Calculated properties

clean (10-10) surface of GaN, surface Ga atom (bonded to 4 N, and to Al of the adsorbate; 1.1 Å below the adsorbate-free surface's top heavy atom) beside reacted AlEt3 (split into C2H5Al (on Ga and N) and 2 × C2H5 (on Ga)), areal coverage of 1.01 per square nanometer / PBEsol ΔSCF on r2SCAN+rVV10 geometries (remark: its lab check passed, but had no case like this; its calibration, in a metal, may not carry over; other products may be lower) / Ga 2p3/2 core ionization energy (relative to the vacuum level of the surface with no adsorbate, calibrated using one experimental peak) 1121.68 eV
NbSi2 in #180, interstitial chromium (Cr_i) diffusion / r2SCAN meta-GGA / QTAIM (Bader) net atomic charge of Cr at the saddle point -0.35 e / μ(Cr) at the transition state 0.31 μ_B / saddle-point relaxation volume 19.7 Å3 / shortest Cr-Si interatomic distance at the saddle point 2.13 Å / shortest Cr-Nb interatomic distance at the saddle point 2.42 Å
ordered Hf0.5Zr0.5O2 in #7, complex of an oxygen self-interstitial and a silicon atom occupying a hafnium lattice site, polar orthorhombic phase, alternating Hf/Zr (001) layers, charge state -1, S = 1/2, approximately C1 symmetry / PBEsol on HSE06 geometries (remark: this charge is never the stable one) / spin population summed over all Hf atoms 0.01 electrons / spin population summed over all O atoms 1.01 electrons / spin population summed over all Si atoms 0.00 electrons / spin population summed over all Zr atoms -0.02 electrons
amorphous In-Ga-Zn-O (In:Ga:Zn = 1:2:1), O atom (neighbours Ga at 1.83 Å (which has 4 O), Ga at 1.87 Å (4 O), Zn at 1.93 Å (4 O)), non-defective cell, melt-quench realization 7, spectrum broadened by 1 eV, photon energies calibrated using the experimental ZnO peak / r2SCAN with a full core hole (remark: not checked against measurements; a learned potential made the glass) / O K-edge absorption cross section at the 1st of 2 peaks 1.25 Mb / peak absorption cross section at the oxygen K edge (2nd peak out of 2) 0.38 Mb
freestanding rutile-type GeO2 (P42/mnm) nanosheet with (110) faces and a thickness of 4 cation layers, 2 adsorbed NH3 per face in a 2×1 cell (36 Å²) / r2SCAN+rVV10 (remark: not checked against measurements) / ⟨d_bond⟩ in cation layer 1 from the surface (both faces averaged) 1.898 Å / ⟨d_bond⟩ in cation layer 2 from the surface (both faces averaged) 1.887 Å
an extra H atom in amorphous Ti47N33O20, mean over cells / r2SCAN on a learned potential's geometries (remark: a learned potential made the glass; too high, as those sites weren't relaxed in DFT) / median excess energy of the other sites over the most stable one 1.75 eV
reaction MoOCl4(g) + 4/3 Al(CH3)3(g) → Mo(s) + 4/3 AlCl3(g) + CO(g) + 3/2 H2(g) + 3 CH3(g) / RPBE//rev-vdW-DF2 (remark: this method missed its lab check, putting depositions too far uphill) / ΔEel for the reaction 3.85 eV / Gibbs reaction energy at 200 °C, all gases at 1 bar each 0.51 eV / Gibbs reaction energy at 300 °C, all gases at 1 bar each -0.07 eV / Gibbs reaction energy at 400 °C, all gases at 1 bar each -0.65 eV
clean (100) surface of TiN, Zr atom (in C9H17N2Zr; bonded to 2 N and 5 C, and to N of the surface) of the adsorbed product of the step ZrCp(NMe2)3 → Zr(C5H5)(NMe2)2* + NMe2*, areal coverage of 0.86 per square nanometer / PBEsol ΔSCF on r2SCAN+rVV10 geometries (remark: its lab check passed, but had no case like this; the program warned about the relaxation's electronic state; its calibration, in a metal, may not carry over; the product may have lower forms; less sure for a transition metal in a compound) / Zr 3d5/2 binding energy (referenced to the Fermi level, calibrated to one measured line) 179.88 eV